β-Si3N4(0001) with 6.0 F and 6.0 NH per nm², ligand transfer F* + AlCl2(CH3) → Cl* + AlFCl(CH3), which hands Cl to a top Si atom (originally bonded to 3 N and 1 F), 1.50 nm² cell; transition-state theory on RPBE//r2SCAN+rVV10 (remark: r2SCAN+rVV10 missed its lab check on barriers; a higher saddle may lie on the way; a lower path may exist); lg(r/s⁻¹) per free surface site at 150 °C, starting from the gas at a pressure of 1 Torr: -19.8; lg(r/s⁻¹) per free surface site at 250 °C, starting from the gas at a pressure of 1 Torr: -16.0; lg(r/s⁻¹) per free surface site at 350 °C, starting from the gas at a pressure of 1 Torr: -13.4